| Compound | Symmetry | Theory | Calculated E_gap [eV] |
|---|---|---|---|
| Al4Se3S2 | C2/m | HSE12s | 0.00 |